First-principles data

crystal & space group & method & result & experimental value \\
\hline
hafnium zirconate & P2₁/c, No. 14 & LAK & mh* (harmonic average over directions) 1.982 m_e & - \\
indium metal & Fm3̄m, No. 225 & PBEsol & a-axis lattice constant 4.662 Å; calculated density 7.524 g/cc; average distance from each atom to its closest neighbor 3.297 Å; average bond length from In to its 12 closest atoms 3.297 Å & In (distorted fcc, I4/mmm): density 7.3 g/cm³ \\
Pt₃PdSc₄Sb₄ & P4̄3m, No. 215 & r2SCAN & formation energy per atom -1.27 eV atom⁻¹ & - \\
In4SbAs3 & P-43m & PBE & volume per atom 31.0 Å³ per atom & - \\